{"formula": "SiO2(101) (α-cristobalite, 4.9 single silanols/nm²)", "case": "band of the bend of OH bonded to Si (mixed with the Si-O stretch of OH bonded to Si; motion of the slab's own bonds; 2 modes per cell) at the reacting site before the step O-HfI3* + H2O → O-HfI2(OH)* + HI (earlier: HfI4 binds at O-H and loses I as HI), A_cell = 1.6 nm²", "xc": "r2SCAN+rVV10", "remark": "such values missed their lab check in r2SCAN+rVV10", "ω_harm (lowest mode of the band) [cm-1]": 866, "highest harmonic frequency in the band [cm-1]": 877, "harmonic wavenumber ν̃ probed by a surface-normal electric field [cm-1]": 877, "harmonic wavenumber for an electric field parallel to the surface [cm-1]": 871}